Relaxed structures from a DFT study of these cases:
- Mo(CO)6 adsorbed on a full inhibitor layer of benzaldehyde (bound by benzaldehyde → benzaldehyde*; 2.2 per nm²) on bare TiN(100)
- the reaction [C7H6O]* + Mo(CO)6 → [C7H6O]Mo(CO)5* + CO at a full inhibitor layer of benzaldehyde (bound by benzaldehyde → benzaldehyde*; 2.2 per nm²) on bare TiN(100)
- Mo(CO)6 adsorbed on a full inhibitor layer of benzaldehyde (bound by benzaldehyde → benzaldehyde*; 2.2 per nm²), less one molecule per cell, on bare TiN(100)
- the reaction [C7H6O]* + Mo(CO)6 → [C7H6O]Mo(CO)5* + CO at a full inhibitor layer of benzaldehyde (bound by benzaldehyde → benzaldehyde*; 2.2 per nm²), less one molecule per cell, on bare TiN(100)

They can include metastable forms and reference structures, such as a clean host or a free molecule. Learned potentials proposed many of the starting structures, and made any amorphous part.

A slab (C34H24MoN80O10Ti80, net moment 0.8 μB), relaxed in r2SCAN+rVV10 with the first 80 atoms held:
229
Lattice="13.3585 0 0 0 13.3585 0 0 0 27.5" pbc="T T F"
N 0 0 6
N 6.679 0 6
Ti 4.676 0.668 6
Ti 11.355 0.668 6
N 2.672 1.336 6
N 9.351 1.336 6
Ti 0.668 2.004 6
Ti 7.347 2.004 6
N 5.343 2.672 6
N 12.023 2.672 6
Ti 3.34 3.34 6
Ti 10.019 3.34 6
N 1.336 4.008 6
N 8.015 4.008 6
Ti 6.011 4.676 6
Ti 12.691 4.676 6
N 4.008 5.343 6
N 10.687 5.343 6
Ti 2.004 6.011 6
Ti 8.683 6.011 6
N 0 6.679 6
N 6.679 6.679 6
Ti 4.676 7.347 6
Ti 11.355 7.347 6
N 2.672 8.015 6
N 9.351 8.015 6
Ti 0.668 8.683 6
Ti 7.347 8.683 6
N 5.343 9.351 6
N 12.023 9.351 6
Ti 3.34 10.019 6
Ti 10.019 10.019 6
N 1.336 10.687 6
N 8.015 10.687 6
Ti 6.011 11.355 6
Ti 12.691 11.355 6
N 4.008 12.023 6
N 10.687 12.023 6
Ti 2.004 12.691 6
Ti 8.683 12.691 6
Ti 0 0 8.112
Ti 6.679 0 8.112
N 4.676 0.668 8.112
N 11.355 0.668 8.112
Ti 2.672 1.336 8.112
Ti 9.351 1.336 8.112
N 0.668 2.004 8.112
N 7.347 2.004 8.112
Ti 5.343 2.672 8.112
Ti 12.023 2.672 8.112
N 3.34 3.34 8.112
N 10.019 3.34 8.112
Ti 1.336 4.008 8.112
Ti 8.015 4.008 8.112
N 6.011 4.676 8.112
N 12.691 4.676 8.112
Ti 4.008 5.343 8.112
Ti 10.687 5.343 8.112
N 2.004 6.011 8.112
N 8.683 6.011 8.112
Ti 0 6.679 8.112
Ti 6.679 6.679 8.112
N 4.676 7.347 8.112
N 11.355 7.347 8.112
Ti 2.672 8.015 8.112
Ti 9.351 8.015 8.112
N 0.668 8.683 8.112
N 7.347 8.683 8.112
Ti 5.343 9.351 8.112
Ti 12.023 9.351 8.112
N 3.34 10.019 8.112
N 10.019 10.019 8.112
Ti 1.336 10.687 8.112
Ti 8.015 10.687 8.112
N 6.011 11.355 8.112
N 12.691 11.355 8.112
Ti 4.008 12.023 8.112
Ti 10.687 12.023 8.112
N 2.004 12.691 8.112
N 8.683 12.691 8.112
Ti 4.673 0.651 10.241
Ti 11.343 0.656 10.239
N 2.676 1.338 10.248
N 9.353 1.339 10.24
Ti 0.672 2.001 10.234
Ti 7.354 2.006 10.199
N 5.343 2.668 10.245
N 12.022 2.663 10.237
Ti 10.024 3.347 10.217
Ti 3.353 3.356 10.231
N 1.328 4.008 10.241
N 8.01 4.009 10.241
Ti 5.996 4.683 10.223
Ti 12.656 4.676 10.237
Ti 2.016 5.999 10.225
Ti 8.704 5.99 10.211
N 0 6.676 10.249
N 6.682 6.679 10.238
Ti 4.662 7.334 10.223
Ti 11.346 7.326 10.227
N 2.666 8.022 10.246
N 9.349 8.017 10.241
Ti 0.659 8.695 10.24
Ti 7.337 8.69 10.225
N 12.024 9.344 10.247
N 5.341 9.351 10.244
Ti 3.356 10.041 10.242
Ti 10.048 10.038 10.217
N 1.337 10.687 10.245
N 8.016 10.689 10.236
Ti 5.993 11.372 10.228
Ti 12.684 11.357 10.235
Ti 2.026 12.676 10.24
Ti 8.691 12.691 10.226
N 0.007 13.357 10.248
N 6.684 0.002 10.253
N 4.006 5.345 10.26
N 10.683 5.338 10.278
N 4.011 12.024 10.28
N 10.69 12.025 10.268
N 7.346 2.005 12.234
N 10.021 3.314 12.25
Ti 1.34 4.006 12.229
Ti 6.668 6.693 12.223
Ti 13.327 6.675 12.244
Ti 2.664 8.01 12.233
Ti 9.358 8.009 12.229
Ti 8.029 10.682 12.221
Ti 6.688 0.038 12.317
Ti 13.354 0.001 12.251
Ti 2.684 1.337 12.274
Ti 9.343 1.337 12.293
Ti 5.356 2.686 12.264
Ti 12.031 2.675 12.267
N 3.334 3.329 12.332
Ti 7.99 3.987 12.321
N 1.986 6.014 12.343
N 8.666 6.047 12.277
N 4.671 7.359 12.349
Ti 5.338 9.341 12.276
Ti 12.027 9.348 12.284
N 10.016 10.002 12.292
Ti 1.354 10.674 12.283
N 6.043 11.358 12.333
N 12.697 11.357 12.33
N 2.006 12.701 12.344
N 8.681 12.682 12.314
N 4.685 0.68 12.354
N 11.354 0.666 12.373
N 0.681 2.008 12.354
N 6.015 4.691 12.352
N 12.681 4.676 12.392
Ti 4.022 5.347 12.445
N 11.333 7.326 12.359
N 0.67 8.672 12.383
N 7.36 8.686 12.36
N 3.338 10.002 12.357
Ti 10.694 12.037 12.448
Ti 10.647 5.304 12.546
Ti 4.039 12.029 12.488
O 10.097 4.924 14.377
O 3.87 5.236 14.41
H 6.122 10.132 14.352
O 10.509 11.825 14.4
O 4.069 11.924 14.429
O 12.231 2.478 14.598
C 8.81 4.601 14.587
H 12.354 10.255 14.61
O 1.165 10.989 14.593
O 2.823 1.495 14.725
C 9.008 2.083 14.795
C 8.262 3.327 14.781
H 8.143 5.446 14.794
H 2.131 6.228 14.848
H 7.011 7.859 14.773
C 6.954 0.749 14.852
C 8.363 0.861 14.875
H 10.079 2.139 14.919
C 6.216 1.96 15.002
C 6.828 3.191 14.973
C 5.597 9.446 15.014
C 11.782 9.409 14.966
C 9.83 10.884 15.006
H 8.976 13.33 14.965
C 12.721 1.54 15.078
H 6.236 4.093 15.098
H 0.105 8.086 15.089
C 0.771 11.956 15.102
H 6.472 13.158 15.073
H 5.147 1.904 15.181
C 2.909 5.545 15.209
C 6.132 8.196 15.316
C 12.401 8.202 15.289
C 10.417 9.632 15.29
H 8.809 11.103 15.343
C 1.995 1.042 15.392
C 3.894 11.206 15.489
C 4.493 9.951 15.75
C 11.672 7.168 15.86
C 9.696 8.572 15.891
H 12.132 6.211 16.073
C 10.313 7.366 16.152
H 8.659 8.729 16.166
H 3.196 11.59 16.234
Mo 0.371 0.228 16.265
C 5.592 7.411 16.325
H 4.533 3.779 16.473
C 2.816 5.082 16.549
H 6.001 6.431 16.542
H 9.746 6.558 16.599
C 3.981 9.147 16.799
C 11.946 12.73 16.932
H 1.073 6.287 16.97
C 3.744 4.172 17.101
C 4.513 7.905 17.072
C 1.787 5.58 17.381
H 3.146 9.521 17.384
O 10.987 12.286 17.352
C 0.125 1.729 17.665
C 1.417 12.631 17.762
H 4.093 7.303 17.869
C 3.651 3.799 18.43
O 13.317 2.521 18.467
O 1.977 12.154 18.636
C 1.71 5.206 18.707
H 4.374 3.104 18.842
C 2.642 4.314 19.245
H 0.92 5.606 19.333
H 2.579 4.023 20.286

A slab (C34H24MoN80O10Ti80, net moment 1.7 μB), relaxed in r2SCAN+rVV10 with the first 80 atoms held:
229
Lattice="13.3585 0 0 0 13.3585 0 0 0 27.5" pbc="T T F"
N 0 0 6
N 6.679 0 6
Ti 4.676 0.668 6
Ti 11.355 0.668 6
N 2.672 1.336 6
N 9.351 1.336 6
Ti 0.668 2.004 6
Ti 7.347 2.004 6
N 5.343 2.672 6
N 12.023 2.672 6
Ti 3.34 3.34 6
Ti 10.019 3.34 6
N 1.336 4.008 6
N 8.015 4.008 6
Ti 6.011 4.676 6
Ti 12.691 4.676 6
N 4.008 5.343 6
N 10.687 5.343 6
Ti 2.004 6.011 6
Ti 8.683 6.011 6
N 0 6.679 6
N 6.679 6.679 6
Ti 4.676 7.347 6
Ti 11.355 7.347 6
N 2.672 8.015 6
N 9.351 8.015 6
Ti 0.668 8.683 6
Ti 7.347 8.683 6
N 5.343 9.351 6
N 12.023 9.351 6
Ti 3.34 10.019 6
Ti 10.019 10.019 6
N 1.336 10.687 6
N 8.015 10.687 6
Ti 6.011 11.355 6
Ti 12.691 11.355 6
N 4.008 12.023 6
N 10.687 12.023 6
Ti 2.004 12.691 6
Ti 8.683 12.691 6
Ti 0 0 8.112
Ti 6.679 0 8.112
N 4.676 0.668 8.112
N 11.355 0.668 8.112
Ti 2.672 1.336 8.112
Ti 9.351 1.336 8.112
N 0.668 2.004 8.112
N 7.347 2.004 8.112
Ti 5.343 2.672 8.112
Ti 12.023 2.672 8.112
N 3.34 3.34 8.112
N 10.019 3.34 8.112
Ti 1.336 4.008 8.112
Ti 8.015 4.008 8.112
N 6.011 4.676 8.112
N 12.691 4.676 8.112
Ti 4.008 5.343 8.112
Ti 10.687 5.343 8.112
N 2.004 6.011 8.112
N 8.683 6.011 8.112
Ti 0 6.679 8.112
Ti 6.679 6.679 8.112
N 4.676 7.347 8.112
N 11.355 7.347 8.112
Ti 2.672 8.015 8.112
Ti 9.351 8.015 8.112
N 0.668 8.683 8.112
N 7.347 8.683 8.112
Ti 5.343 9.351 8.112
Ti 12.023 9.351 8.112
N 3.34 10.019 8.112
N 10.019 10.019 8.112
Ti 1.336 10.687 8.112
Ti 8.015 10.687 8.112
N 6.011 11.355 8.112
N 12.691 11.355 8.112
Ti 4.008 12.023 8.112
Ti 10.687 12.023 8.112
N 2.004 12.691 8.112
N 8.683 12.691 8.112
Ti 4.665 0.648 10.236
Ti 11.349 0.647 10.248
N 2.678 1.335 10.239
N 9.358 1.336 10.242
Ti 0.683 2.005 10.202
Ti 7.363 2.005 10.206
N 5.34 2.665 10.24
N 12.019 2.664 10.241
Ti 3.332 3.355 10.217
Ti 10.009 3.352 10.218
Ti 5.997 4.683 10.232
Ti 12.673 4.68 10.231
Ti 2.011 5.986 10.213
Ti 8.693 5.987 10.216
N 6.679 6.677 10.246
N 13.355 6.679 10.247
Ti 4.663 7.328 10.226
Ti 11.339 7.33 10.223
N 2.665 8.016 10.235
N 9.346 8.018 10.245
Ti 0.655 8.698 10.24
Ti 7.339 8.684 10.233
N 5.343 9.347 10.248
N 12.023 9.349 10.249
Ti 3.355 10.042 10.226
Ti 10.049 10.042 10.224
N 1.336 10.687 10.247
N 8.016 10.686 10.245
Ti 5.994 11.363 10.237
Ti 12.689 11.363 10.242
Ti 2.016 12.677 10.247
Ti 8.697 12.687 10.23
N 0.008 0.001 10.258
N 6.684 -0.001 10.254
N 1.326 4.008 10.252
N 8.006 4.008 10.256
N 4.005 5.341 10.274
N 10.684 5.34 10.274
N 4.011 12.023 10.276
N 10.693 12.024 10.271
N 0.667 2.008 12.248
Ti 5.358 2.671 12.236
Ti 12.035 2.671 12.242
N 3.348 3.32 12.25
N 10.024 3.315 12.246
Ti 6.657 6.688 12.236
Ti 13.327 6.683 12.236
Ti 2.665 7.998 12.209
Ti 9.348 8.011 12.238
Ti 8.023 10.678 12.238
Ti 0.013 0.028 12.31
Ti 6.69 0.015 12.287
Ti 2.673 1.339 12.295
Ti 9.344 1.337 12.298
N 7.344 1.999 12.266
Ti 1.316 3.989 12.346
N 1.982 6.045 12.277
N 8.663 6.053 12.266
Ti 12.029 9.342 12.29
Ti 5.358 9.352 12.272
N 3.34 10 12.316
N 10.016 10.004 12.301
Ti 1.35 10.682 12.29
N 2.015 12.686 12.332
N 8.684 12.678 12.32
N 4.684 0.684 12.36
N 11.36 0.678 12.39
Ti 7.991 3.986 12.363
N 6 4.68 12.394
N 12.675 4.681 12.389
N 4.655 7.334 12.368
N 11.333 7.333 12.353
N 0.674 8.67 12.37
N 7.35 8.678 12.392
N 6.041 11.348 12.361
N 12.711 11.362 12.351
Ti 10.709 12.038 12.449
Ti 3.99 5.31 12.513
Ti 10.668 5.316 12.52
Ti 4.018 12.02 12.467
O 10.14 4.98 14.348
O 3.496 4.995 14.377
H 4.118 9.35 14.401
O 10.582 11.836 14.408
O 4.124 11.961 14.405
C 2.219 4.644 14.611
C 8.847 4.659 14.566
H 12.479 10.313 14.623
O 1.464 10.702 14.643
C 1.901 0.889 14.835
C 2.499 2.135 14.771
H 3.576 2.227 14.842
C 9.211 2.199 14.812
H 10.28 2.358 14.832
C 1.711 3.353 14.811
C 8.367 3.368 14.839
H 8.189 5.497 14.817
H 2.537 0.012 14.869
H 9.359 0.081 14.937
C 0.496 0.74 14.885
C 8.682 0.927 14.905
H 1.544 5.469 14.861
C 11.917 9.441 14.933
C 7.289 0.721 14.995
H 0.253 8.124 15.011
C 9.941 10.882 15.029
H 0.049 13.122 15.044
C 13.094 1.911 15.128
C 6.973 3.133 15.122
C 0.301 3.164 15.088
H 4.988 7.12 15.064
C 4.904 9.261 15.147
C 6.47 1.851 15.201
C 12.547 8.224 15.205
H 6.902 13.078 15.154
H 6.318 3.983 15.292
H 13.045 4.037 15.285
C 10.548 9.629 15.262
H 12.048 1.805 15.394
H 8.915 11.07 15.372
H 5.425 1.704 15.457
C 4.813 11.719 15.474
C 5.358 8.013 15.559
C 11.832 7.164 15.741
C 9.832 8.528 15.789
C 5.302 10.44 15.831
C 1.384 10.834 15.789
H 12.317 6.219 15.952
C 10.467 7.327 16.022
H 8.78 8.648 16.022
H 5.026 12.562 16.135
H 9.91 6.495 16.433
C 6.233 7.902 16.637
C 6.187 10.301 16.929
H 6.571 6.927 16.967
C 6.638 9.058 17.318
O 11.928 12.876 17.403
H 6.498 11.19 17.47
C 12.898 12.286 17.518
C 2.472 12.758 17.721
O 3.157 0.312 17.765
Mo 1.219 11.127 17.8
C 13.3 9.547 18.129
H 7.307 8.973 18.167
C 2.771 9.821 18.176
O 12.593 8.706 18.433
O 3.563 9.044 18.44
C 1.09 11.501 19.818
O 1.03 11.724 20.935

A slab (C34H24MoN80O10Ti80, net moment 1.5 μB), relaxed in r2SCAN+rVV10 with the first 80 atoms held:
229
Lattice="13.3585 0 0 0 13.3585 0 0 0 27.5" pbc="T T F"
N 0 0 6
N 6.679 0 6
Ti 4.676 0.668 6
Ti 11.355 0.668 6
N 2.672 1.336 6
N 9.351 1.336 6
Ti 0.668 2.004 6
Ti 7.347 2.004 6
N 5.343 2.672 6
N 12.023 2.672 6
Ti 3.34 3.34 6
Ti 10.019 3.34 6
N 1.336 4.008 6
N 8.015 4.008 6
Ti 6.011 4.676 6
Ti 12.691 4.676 6
N 4.008 5.343 6
N 10.687 5.343 6
Ti 2.004 6.011 6
Ti 8.683 6.011 6
N 0 6.679 6
N 6.679 6.679 6
Ti 4.676 7.347 6
Ti 11.355 7.347 6
N 2.672 8.015 6
N 9.351 8.015 6
Ti 0.668 8.683 6
Ti 7.347 8.683 6
N 5.343 9.351 6
N 12.023 9.351 6
Ti 3.34 10.019 6
Ti 10.019 10.019 6
N 1.336 10.687 6
N 8.015 10.687 6
Ti 6.011 11.355 6
Ti 12.691 11.355 6
N 4.008 12.023 6
N 10.687 12.023 6
Ti 2.004 12.691 6
Ti 8.683 12.691 6
Ti 0 0 8.112
Ti 6.679 0 8.112
N 4.676 0.668 8.112
N 11.355 0.668 8.112
Ti 2.672 1.336 8.112
Ti 9.351 1.336 8.112
N 0.668 2.004 8.112
N 7.347 2.004 8.112
Ti 5.343 2.672 8.112
Ti 12.023 2.672 8.112
N 3.34 3.34 8.112
N 10.019 3.34 8.112
Ti 1.336 4.008 8.112
Ti 8.015 4.008 8.112
N 6.011 4.676 8.112
N 12.691 4.676 8.112
Ti 4.008 5.343 8.112
Ti 10.687 5.343 8.112
N 2.004 6.011 8.112
N 8.683 6.011 8.112
Ti 0 6.679 8.112
Ti 6.679 6.679 8.112
N 4.676 7.347 8.112
N 11.355 7.347 8.112
Ti 2.672 8.015 8.112
Ti 9.351 8.015 8.112
N 0.668 8.683 8.112
N 7.347 8.683 8.112
Ti 5.343 9.351 8.112
Ti 12.023 9.351 8.112
N 3.34 10.019 8.112
N 10.019 10.019 8.112
Ti 1.336 10.687 8.112
Ti 8.015 10.687 8.112
N 6.011 11.355 8.112
N 12.691 11.355 8.112
Ti 4.008 12.023 8.112
Ti 10.687 12.023 8.112
N 2.004 12.691 8.112
N 8.683 12.691 8.112
Ti 4.67 0.648 10.247
Ti 11.341 0.648 10.239
N 2.679 1.337 10.242
N 9.356 1.335 10.243
Ti 0.683 2.005 10.204
Ti 7.363 2.002 10.206
N 5.341 2.663 10.241
N 12.019 2.665 10.24
Ti 3.331 3.352 10.218
Ti 10.012 3.357 10.216
Ti 5.996 4.678 10.229
Ti 12.676 4.683 10.23
Ti 2.013 5.985 10.214
Ti 8.693 5.986 10.216
N 6.677 6.679 10.247
N 13.357 6.677 10.244
Ti 4.659 7.331 10.223
Ti 11.339 7.32 10.221
N 2.668 8.018 10.242
N 9.346 8.016 10.241
Ti 0.668 8.682 10.226
Ti 7.338 8.698 10.243
N 5.344 9.348 10.249
N 12.02 9.346 10.241
Ti 3.369 10.045 10.223
Ti 10.024 10.045 10.229
N 1.337 10.687 10.244
N 8.013 10.686 10.247
Ti 6.014 11.362 10.248
Ti 12.676 11.371 10.227
Ti 2.017 12.688 10.229
Ti 8.694 12.675 10.25
N 0.004 0.003 10.253
N 6.686 -0.001 10.26
N 1.327 4.008 10.257
N 8.006 4.007 10.251
N 4.006 5.34 10.272
N 10.685 5.339 10.278
N 4.015 12.025 10.269
N 10.689 12.023 10.266
Ti 5.357 2.669 12.243
Ti 12.037 2.67 12.238
N 3.345 3.32 12.248
N 10.026 3.315 12.249
Ti 6.652 6.683 12.233
Ti 13.335 6.687 12.23
Ti 2.666 8.011 12.234
Ti 9.354 8.002 12.221
Ti 12.031 9.353 12.227
Ti 1.346 10.681 12.237
Ti 0.008 0.019 12.286
Ti 6.693 0.024 12.316
Ti 2.661 1.34 12.297
Ti 9.352 1.336 12.302
N 0.666 2.002 12.256
N 7.345 2.002 12.259
Ti 7.996 3.988 12.345
N 8.665 6.043 12.282
N 1.983 6.056 12.263
N 4.654 7.332 12.349
Ti 5.338 9.345 12.287
N 3.333 10.006 12.3
N 10.033 9.993 12.348
Ti 8.027 10.678 12.297
N 12.715 11.348 12.347
N 2.001 12.681 12.318
N 8.694 12.683 12.342
N 4.679 0.679 12.386
N 11.362 0.687 12.364
Ti 1.314 3.985 12.367
N 5.999 4.68 12.389
N 12.677 4.682 12.387
N 11.342 7.339 12.386
N 0.664 8.68 12.397
N 7.35 8.666 12.378
N 6.027 11.358 12.357
Ti 4.027 12.044 12.446
Ti 10.695 12.019 12.446
Ti 3.995 5.32 12.506
Ti 10.667 5.306 12.538
O 10.164 4.942 14.377
O 3.487 5.015 14.352
O 3.885 11.882 14.405
O 10.849 11.959 14.417
C 8.883 4.576 14.59
C 2.199 4.701 14.569
H 5.678 10.242 14.593
O 8.132 10.562 14.617
C 9.15 2.059 14.788
H 10.23 2.132 14.843
C 2.529 2.234 14.801
H 3.601 2.376 14.832
C 8.379 3.287 14.819
C 1.702 3.415 14.822
H 8.201 5.397 14.83
H 1.537 5.542 14.804
H 2.645 0.117 14.932
C 8.533 0.819 14.886
C 1.979 0.971 14.891
C 5.062 9.413 14.931
H 11.974 10.289 14.854
H 9.155 13.291 14.927
C 7.13 0.688 14.954
C 0.582 0.787 14.963
H 6.661 7.987 14.987
C 3.183 10.977 15.034
C 13.137 1.929 15.149
C 6.969 3.12 15.103
C 0.3 3.203 15.076
H 0.175 13.156 15.14
C 6.387 1.877 15.167
H 13.015 4.062 15.238
C 5.618 8.171 15.232
C 11.591 11.259 15.206
H 6.675 13.08 15.156
H 6.369 4.006 15.29
C 3.716 9.698 15.289
H 5.34 1.792 15.439
H 12.089 1.798 15.392
H 2.184 11.246 15.402
C 8.245 10.189 15.706
C 4.862 7.181 15.841
C 2.952 8.665 15.884
H 5.289 6.211 16.058
H 1.917 8.859 16.148
C 3.519 7.438 16.154
H 10.778 0.115 16.521
C 12.04 11.725 16.473
H 2.925 6.658 16.614
H 0.072 10.099 16.741
C 11.558 12.927 17.037
O 11.366 8.486 17.141
O 7.754 6.524 17.198
C 13.053 11.023 17.164
C 7.974 7.639 17.318
C 10.361 8.996 17.322
Mo 8.422 9.61 17.647
C 6.416 9.947 17.971
C 12.074 0.04 18.229
O 5.307 10.102 18.184
C 8.749 11.586 18.16
C 0.21 11.508 18.349
O 8.812 12.672 18.5
H 11.69 0.963 18.647
H 0.998 10.964 18.855
C 13.083 12.702 18.892
C 8.657 9.161 19.645
H 0.131 13.083 19.82
O 8.8 8.932 20.753

A slab (C34H24MoN80O10Ti80, net moment 1 μB), relaxed in r2SCAN+rVV10 with the first 80 atoms held:
229
Lattice="13.3585 0 0 0 13.3585 0 0 0 27.5" pbc="T T F"
N 0 0 6
N 6.679 0 6
Ti 4.676 0.668 6
Ti 11.355 0.668 6
N 2.672 1.336 6
N 9.351 1.336 6
Ti 0.668 2.004 6
Ti 7.347 2.004 6
N 5.343 2.672 6
N 12.023 2.672 6
Ti 3.34 3.34 6
Ti 10.019 3.34 6
N 1.336 4.008 6
N 8.015 4.008 6
Ti 6.011 4.676 6
Ti 12.691 4.676 6
N 4.008 5.343 6
N 10.687 5.343 6
Ti 2.004 6.011 6
Ti 8.683 6.011 6
N 0 6.679 6
N 6.679 6.679 6
Ti 4.676 7.347 6
Ti 11.355 7.347 6
N 2.672 8.015 6
N 9.351 8.015 6
Ti 0.668 8.683 6
Ti 7.347 8.683 6
N 5.343 9.351 6
N 12.023 9.351 6
Ti 3.34 10.019 6
Ti 10.019 10.019 6
N 1.336 10.687 6
N 8.015 10.687 6
Ti 6.011 11.355 6
Ti 12.691 11.355 6
N 4.008 12.023 6
N 10.687 12.023 6
Ti 2.004 12.691 6
Ti 8.683 12.691 6
Ti 0 0 8.112
Ti 6.679 0 8.112
N 4.676 0.668 8.112
N 11.355 0.668 8.112
Ti 2.672 1.336 8.112
Ti 9.351 1.336 8.112
N 0.668 2.004 8.112
N 7.347 2.004 8.112
Ti 5.343 2.672 8.112
Ti 12.023 2.672 8.112
N 3.34 3.34 8.112
N 10.019 3.34 8.112
Ti 1.336 4.008 8.112
Ti 8.015 4.008 8.112
N 6.011 4.676 8.112
N 12.691 4.676 8.112
Ti 4.008 5.343 8.112
Ti 10.687 5.343 8.112
N 2.004 6.011 8.112
N 8.683 6.011 8.112
Ti 0 6.679 8.112
Ti 6.679 6.679 8.112
N 4.676 7.347 8.112
N 11.355 7.347 8.112
Ti 2.672 8.015 8.112
Ti 9.351 8.015 8.112
N 0.668 8.683 8.112
N 7.347 8.683 8.112
Ti 5.343 9.351 8.112
Ti 12.023 9.351 8.112
N 3.34 10.019 8.112
N 10.019 10.019 8.112
Ti 1.336 10.687 8.112
Ti 8.015 10.687 8.112
N 6.011 11.355 8.112
N 12.691 11.355 8.112
Ti 4.008 12.023 8.112
Ti 10.687 12.023 8.112
N 2.004 12.691 8.112
N 8.683 12.691 8.112
N 6.684 0.003 10.25
Ti 4.672 0.649 10.237
N 9.362 1.337 10.246
Ti 0.665 1.975 10.244
Ti 7.35 2.009 10.194
N 5.343 2.67 10.243
N 12.025 2.661 10.241
Ti 10.028 3.342 10.219
Ti 3.353 3.36 10.231
N 1.327 4.002 10.244
N 8.012 4.009 10.241
Ti 5.998 4.685 10.221
Ti 12.659 4.673 10.236
Ti 2.015 6.005 10.223
Ti 8.703 5.989 10.208
N 0 6.678 10.245
N 6.682 6.68 10.238
Ti 4.66 7.336 10.224
Ti 11.344 7.316 10.219
N 2.665 8.025 10.246
N 9.348 8.016 10.239
Ti 0.658 8.704 10.237
Ti 7.334 8.689 10.224
N 12.023 9.347 10.248
N 5.338 9.353 10.243
Ti 3.35 10.05 10.239
Ti 10.048 10.036 10.212
N 8.016 10.688 10.233
Ti 5.998 11.37 10.223
Ti 12.689 11.389 10.244
Ti 8.692 12.695 10.223
N 0.007 0 10.285
Ti 11.371 0.647 10.256
N 2.676 1.341 10.254
N 4.006 5.346 10.256
N 10.683 5.335 10.276
N 1.335 10.692 10.256
N 4.008 12.026 10.272
N 10.687 12.026 10.27
Ti 1.994 12.691 10.255
N 7.348 2.005 12.23
N 10.022 3.314 12.248
Ti 1.343 4.017 12.228
Ti 6.667 6.695 12.223
Ti 13.327 6.679 12.238
Ti 2.666 8.007 12.236
Ti 9.356 8.008 12.225
Ti 8.023 10.676 12.215
Ti 6.688 0.035 12.308
N 4.693 0.684 12.348
Ti 9.336 1.342 12.299
Ti 2.701 1.356 12.288
N 0.689 2.025 12.348
Ti 5.363 2.688 12.263
Ti 12.032 2.68 12.289
N 3.336 3.336 12.33
Ti 7.989 3.989 12.322
N 6.017 4.695 12.347
N 1.987 6.017 12.346
N 8.664 6.047 12.272
Ti 5.336 9.341 12.276
Ti 12.022 9.34 12.283
N 10.007 9.993 12.283
Ti 1.357 10.651 12.348
N 12.647 11.316 12.274
N 6.045 11.36 12.322
N 2.062 12.714 12.296
N 8.677 12.681 12.307
N 11.341 0.666 12.393
N 12.683 4.685 12.37
Ti 4.024 5.348 12.429
N 11.331 7.324 12.351
N 4.671 7.362 12.351
N 0.669 8.673 12.382
N 7.358 8.687 12.361
N 3.336 10.003 12.355
Ti 10.646 5.307 12.543
Ti 4.035 12.038 12.484
Ti 10.677 12.03 12.454
Ti 0.011 13.325 12.544
C 0.535 12.246 14.335
O 10.091 4.937 14.363
O 3.892 5.211 14.411
H 6.092 10.188 14.39
O 1.068 11.13 14.375
O 10.476 11.765 14.373
O 4.06 11.91 14.406
O 12.196 2.779 14.523
C 8.81 4.6 14.575
O 2.835 1.467 14.663
H 12.416 10.236 14.666
C 6.943 0.755 14.848
C 9.01 2.074 14.787
C 8.269 3.322 14.772
H 8.136 5.438 14.792
H 2.026 5.936 14.82
H 7.032 7.933 14.811
C 8.352 0.856 14.869
H 10.082 2.119 14.919
C 12.731 1.848 15.005
C 6.211 1.969 14.99
C 6.835 3.194 14.954
C 11.828 9.381 14.977
C 5.554 9.469 15.005
C 9.842 10.824 15.017
H 8.954 13.32 14.964
H 6.25 4.102 15.068
H 0.159 8.072 15.095
H 6.455 13.167 15.067
H 5.14 1.922 15.168
C 2.894 5.38 15.196
C 1.944 1.017 15.265
C 6.114 8.23 15.31
C 12.452 8.172 15.283
C 10.459 9.584 15.298
H 8.826 11.027 15.38
C 3.784 11.167 15.424
C 4.392 9.916 15.688
C 11.728 7.123 15.836
C 9.748 8.515 15.895
Mo 0.202 0.353 15.991
H 12.191 6.164 16.032
C 10.371 7.31 16.141
H 3.01 11.522 16.101
H 8.711 8.665 16.178
C 5.54 7.403 16.266
H 4.74 3.882 16.503
C 2.852 4.921 16.542
H 5.974 6.435 16.491
H 9.812 6.495 16.583
C 11.638 13.176 16.562
C 3.836 9.067 16.676
H 0.95 5.866 16.92
C 4.398 7.838 16.953
O 10.606 12.983 17.012
C 3.895 4.164 17.115
C 0.772 12.042 17.085
H 2.953 9.396 17.211
C 1.751 5.274 17.351
C 0.304 1.438 17.689
H 3.954 7.203 17.71
O 0.968 11.081 17.669
C 3.835 3.791 18.445
O 0.368 2.008 18.681
C 1.705 4.903 18.679
H 4.642 3.208 18.874
C 2.748 4.16 19.236
H 0.854 5.181 19.289
H 2.705 3.861 20.276
